Calculated properties

vdW-DF-C09 gives ordered MoSe₁.₅Te₀.₅ (P3m1, #156) (uniaxial strain ε = -1% along [112̄0]) (remark: doubtful) an electron effective mass of 0.56 m0.
rev-vdW-DF2 gives ordered Sn₀.₅Ge₀.₅S₀.₂₅Se₀.₇₅ (Pm, #6) ((001)-plane biaxial strain: +2.4%) (remark: doubtful: the k-points may have missed a band edge, or a crossing of bands) an electron effective mass of 0.28 m0.
r2SCAN meta-GGA gives TaNb₂AsO₁₀ (Pm, #6) (in the TaNb₂VO₁₀ lattice) an electron effective mass of 1.16 m0.
DFT (PBE) gives Pb₂BiTaO₆ (Amm2, #38) ((001)-plane biaxial strain: -0.75%) an electron effective mass of 0.52 m0.